[PBEsol ΔSCF on HSE06 geometries] SiO2 on Si(110), Si atom (bonded to 2 O at 1.61 to 1.63 Å and 2 Si at 2.31 to 2.34 Å; bonded to the added O; 0.6 Å into the Si from the interface) at interstitial O (charge 0; 2.0 Å into the Si from the interface) in a stack (remark: atoms' shifts narrowly missed their lab check; one small model of the interface; the frozen core made Si's shifts 12% too large in test molecules): Si 2p core-level shift relative to the same atom in the defect-free structure = 0.55 eV, Si 2p chemical shift due to initial-state effects, relative to the same atom in the defect-free system = 0.10 eV, screening part of the defect-induced Si 2p core-level shift (same atom, with vs. without the defect) = 0.45 eV
[PBEsol on HSE06 geometries] w-aluminum nitride, Sr_Al, charge +2, spin 3/2, about Cs symmetry, nucleus: Al with 4 N at 1.87 to 1.92 Å, 1.92 Å from the atom with the most spin (remark: the ground state is unsure): ²⁷Al nuclear quadrupole coupling constant (NQCC) = 6.46 MHz, integrated spin magnetization in the atom's Voronoi volume = -0.001 electrons
[r2SCAN+rVV10] Si(100)-(2×1), with one H on each dimer atom, reaction Si-H* + SiH3(NiPr2) → Si-NiPr2* + SiH4 (ligand's swap with surface hydrogen), 1.18 nm² cell (remark: not checked against measurements): energy of adsorption of the unreacted species (exothermic taken as negative) = -0.46 eV, reaction energy from separated reactants to separated products = 0.40 eV, E(separated products) − E(separated reactants) at the best site found = -0.29 eV, ΔE_rxn from separated reactants to products still adsorbed on the surface = 0.19 eV, E_des of the gas-phase product = 0.21 eV
[PBE0-D3(BJ) on r2SCAN+rVV10 geometries] amorphous-phase Si2N2O, reaction Si-N + CH3OH → Si-OCH3 + H-N of one molecule with one Si-N bond, mean over 3 typical bonds (remark: barely checked against measurements; a learned potential made the glass; probably about 0.2 eV too low, to judge by coupled cluster on molecules; at some sites the attacked bond doesn't fully break; at some sites it includes the molecule's move from another atom, where it may react more easily): activation energy relative to the molecule's lowest-energy state next to the bond = 1.96 eV
[DFT-r2SCAN] Ni2Al3 (P-3m1), Rh on Al's site, the lowest of the inequivalent sites: partial charge on rhodium from Bader analysis = -1.22 e, μ(Rh) = 0 Bohr magnetons, defect relaxation volume = 0.1 Å^3, minimum Rh-Ni distance = 2.52 Å, minimum Rh-Al distance = 2.60 Å
[DFT-PBEsol] α-cristobalite SiO2(101) with 4.9 single silanols per nm², band of the Ge-O stretch of OH bonded to Ge (mixed with the Ge-O stretch of O bonded to Ge and Hf; the higher in wavenumber of 2 such; one mode per cell) at the reacting site after the step Ge-O-H* + Hf(NMe2)4 → Ge-O-Hf(NMe2)3* + HNMe2 (earlier: GeCl4 binds at O-H and loses Cl as HCl, then H2O replaces the grafted group's Cl with OH, releasing HCl (three times)), 1.6 nm² cell (remark: the product may have lower forms): average length of the stretching bonds = 1.738 Å
[PBEsol (partly with r2SCAN force constants) + T-matrix and Boltzmann transport] alpha-gallium oxide (R-3c, no. 167), Mn_Ga, charge +1, 3 unpaired electrons, no free-carrier scattering, averaged over directions (remark: the same calculation in r2SCAN missed its lab check on dopants that give free carriers; the defect's scattering is probably a little low; leaves out scattering by the defect's spin or reorientation): phononic thermal conductivity at room temperature with 1 × 10¹⁷ defects per cubic centimeter = 15.3 W m-1 K-1, 300 K lattice thermal conductivity at a defect density of 1E18 cm-3 = 15.2 W m-1 K-1, κ_L at room temperature with 1 × 10¹⁹ defects/cm³ = 15.2 W m-1 K-1, 300 K lattice thermal conductivity at a defect density of 1E20 cm-3 = 14.7 W m-1 K-1, phonon thermal conductivity at room temperature and a defect density of 1 × 10²¹ cm⁻³ = 11.7 W m-1 K-1
[r2SCAN+rVV10] hexafluoroacetylacetone (enol) adsorbed on fluorinated bixbyite Y2O3(111), with 3.1 bridging F per nm², coverage 0.52 per nm², intact (remark: not checked against measurements; at best metastable, as a reacted form is lower in r2SCAN+rVV10): E_slab+ads − E_slab − E_ads,free = -2.64 eV
[DFT-r2SCAN] amorphous In-Ga-Zn oxide (In:Ga:Zn = 1:3:2), O atom (bonded to 1 Ga and 3 Zn at 1.87 to 2.15 Å), defect-free, quenched sample 6 (remark: such values missed their lab check; a learned potential made the glass): ¹⁷O quadrupolar coupling constant C_Q = 2.61 MHz, electric field gradient asymmetry parameter = 0.84
[DFT-r2SCAN] layered hexagonal (held flat) AlN with Ca on 8.33% of the cation sites and Zr on 8.33% of the cation sites, clamped to the wurtzite phase's (0001) plane at +3% biaxial strain, one quasi-random Al40Ca4Zr4N48 cell (remark: not checked against measurements): a-axis lattice constant = 3.307 Å, c = 4.417 Å
[DFT (LDA)] polar Pca2₁ ZrO2 with anion-site C at 1.56% and charge-compensating O vacancies at 1.56% of the O sites, stress-free, Zr32CO62 cell: average low-frequency dielectric constant at constant strain = 27.3, static dielectric constant along the long a axis at fixed strain = 21.4, strain-clamped static dielectric constant ε_bb = 29.1, static dielectric constant along the polar c axis at fixed strain = 31.2
[ωB97M-V/C-PCM//B3LYP-D4] the aqueous cleavage of the Al-O bond of Al(OH)2(H2O)-OAl(OH)2(H2O) (a cluster model of Al2O3) by H3PO4, 3 further explicit waters, etchant at 1 mol/L, a path on which the metal first binds the new group (remark: this method missed its lab check; the metal has fewer neighbors than in many solids, so may react far more easily than its film; the metal may hold too few waters; ωB97M-V's barriers on metals are below measured ones; forms with a further bridge, which can be much lower, were left out): Gibbs energy of activation at 25 °C taken as the largest increase from the reactants or any preceding minimum = 56.0 kJ/mol, log10 k (Eyring, per bond, k in s⁻¹, 25 °C, 1 M etchant) = 3.0
[r2SCAN+rVV10] antipolar orthorhombic (Pbca) Hf0.5Zr0.5O2 co-doped with 6.25 cat.% Ga and 6.25 cat.% P, stress-free, one quasi-random Hf14Zr14Ga2P2O64 cell (remark: not checked against measurements): shortest pseudocubic lattice parameter = 5.026 Å, middle pseudocubic lattice parameter = 5.079 Å, longest cell edge in the pseudocubic setting = 5.179 Å
[optB88-vdW//rev-vdW-DF2] Hf(CH3)Cp2 adsorbed on Hf/N-terminated HfN(100) (remark: the same calculation in rev-vdW-DF2 missed its lab check): formation energy with Hf(s), CH4(g) and H2(g) as reference states = 8.86 eV
[ωB97M-V/C-PCM//B3LYP-D4] OH⁻ attack on a SiH2(GeH3)-GeH3 cluster representing SiGe with Si–Ge bond rupture in aqueous medium, no further explicit waters, etchant at 1 mol/L, associative path (remark: this method missed its lab check; with so few waters the separated reactants lie too high, so the etchant seems too reactive): G(product complex) − G(separated reactants) at 25 °C = -99.9 kJ/mol
[rev-vdW-DF2] step Si2H6* + Br* → SiH3SiH2* + HBr* on Si-terminated Mo3Si(110) at a pre-existing Br coverage of 7.4 per nm², 1.35 nm² cell (remark: this method missed its lab check on clean surfaces' barriers; the layer rearranges into a higher form than its reference, and a lower one may exist; the barrier may be too low, as DFT didn't follow the whole path; it binds differently on the clean surface): change in transition-state energy from the clean surface, with both energies relative to the gas = 2.86 eV